formula, symmetry, case, functional, remark, hole mass (harmonic mean over directions) [m_e]
CsCu2Cl3, Cmcm, +4.5% biaxial strain in the (001) plane, r²SCAN, doubtful, 4.139